{"compound": "Zn2Ni3O8", "space_group": "P63mc", "system": "(10-10) surface, ending in half a plane of O over O, from the bulk band edges", "method": "r2SCAN+U", "ionization potential [eV]": 7.11}
{"compound": "Cr4KO8", "space_group": "I4/m", "method": "DFT (r2SCAN)", "on-site magnetic moment m_Cr [μB]": 1.94}
{"compound": "orthorhombic GdO3V", "system": "neutral oxygen vacancy defect, 8d site (0.19, 0.55, 0.7), O-rich conditions", "method": "r2SCAN+U", "formation energy [eV]": 6.34}
{"compound": "α-Al2O3", "space_group": "R-3c", "system": "complex of zirconium incorporated on the aluminum sublattice and nitrogen incorporated on the oxygen sublattice", "method": "hybrid DFT (HSE06)", "remark": "N_O–Zr_Al(+4) may not be converged; the host may rearrange around N_O–Zr_Al(+4); N_O(+4) may not be converged", "binding energy of the complex (positive if bound) for p-type limit, E_F = E_v [eV]": -0.59}
{"compound": "Bi4Hf3Ni4", "space_group": "I-42m", "system": "oxygen incorporated on the bismuth sublattice, Wyckoff position 4c at (0, 0.5, 0)", "method": "r2SCAN with HSE06 band edges", "remark": "further charges may be stable", "zero-phonon energy for hole capture at a centre of charge -1 [eV]": 0.39, "reorganisation energy λ for hole capture by a centre of charge -1 [eV]": 0.04, "peak photon energy emitted if hole capture by the -1 charge state is radiative [eV]": 0.35, "PL band width W(300 K) for hole capture by the -1 state [eV]": 0.11}
{"compound": "4H-CSi", "space_group": "P63mc", "system": "zinc incorporated on the carbon sublattice, 2b site (1/3, 2/3, 0.44), under the growth conditions most favorable for the defect", "method": "r2SCAN with HSE06 band edges", "remark": "further charges may be stable", "formation energy for E_F in the middle of the band gap [eV]": 6.62}
{"compound": "O2Si", "space_group": "I-42d", "system": "boron incorporated on the silicon sublattice", "method": "hybrid DFT (HSE06)", "remark": "further charges may be stable", "charge-state transition level (+1/0) referenced to the VBM [eV]": 0.12, "charge-state transition level (+1/0) under the CBM [eV]": 7.59, "charge-state transition level (0/−1) referenced to the VBM [eV]": 2.07, "charge-state transition level (0/−1) under the CBM [eV]": 5.63}
{"compound": "Mg3N4W", "space_group": "Pmn21", "system": "oxygen incorporated on the nitrogen sublattice, Wyck. 2a, frac. coords. 0 0.14 0.6", "method": "hybrid DFT (HSE06)", "charge-state transition level (+1/0) referenced to the VBM [eV]": 3.74, "charge-state transition level (+1/0) under the CBM [eV]": 1.09, "charge-state transition level (0/−1) referenced to the VBM [eV]": 3.80, "charge-state transition level (0/−1) under the CBM [eV]": 1.03}